Calculated properties

Within r2SCAN+rVV10, the reaction B-C + HF → B-F + H-C of one molecule with one B-C bond in SiBCN (amorphous, 8 at% H, model formula Si28B24N54C8H10) (at one 1.55 Å bond picked for a low transition state, with the attacked B bonded to 2 N and 1 C, and the leaving C to 3 B and 1 Si at angles of 93°, 99° and 105° to the bond, before the molecule comes) (remark: the glass is a bond-switching model) is found to have a Bader charge on the attacked B atom of 2.17 e and a partial charge (Bader) on the leaving C of -2.58 e.

Within r2SCAN+rVV10, the reaction B-O + NH3 → B-NH2 + H-O of one molecule with one B-O bond in borophosphosilicate glass (Si28B6P4O75, B:P:Si = 3:2:14) (at one 1.38 Å bond picked for a low transition state, with the attacked B bonded to 3 O, and the leaving O to 1 B and 1 P at an angle of 140° to the bond, at the transition state) (remark: the glass is a bond-switching model; other bonds change too) is found to have a Bader charge on the attacked B atom of 2.40 e, a partial charge (Bader) on the leaving O of -1.51 e, a Bader charge q of the N from the incoming molecule of -1.47 e and a partial charge (Bader) on the transferred H of 0.55 e.